amorphous SiO2 surface with an OH density of 4.1 nm⁻², dicarbonyl(cyclopentadienyl)(ethyl)ruthenium adsorbed on a full inhibitor layer of (dimethylamino)trimethylsilane (bound by SiMe3(NMe2) + H* → SiC3H9* + C2H7N; 2.8 per nm²), less one molecule per cell,, 1.45 nm² cell, gas at 10 Pa by transition-state theory on ωB97M-V//r²SCAN+rVV10 (remark: not checked against measurements; one patch of a glass that a learned potential made; the slab has a lower form; with estimated vibrations) -> log10 of the equilibrium fractional coverage by the intact molecule, ignoring reactions (250 °C) -7.4